| Compound | Symmetry | System | Functional | Remark | Ionization energy [eV] |
|---|---|---|---|---|---|
| In2SeTe | R3m | nanosheet, 1 layer | PBE+D4 | doubtful | 5.29 |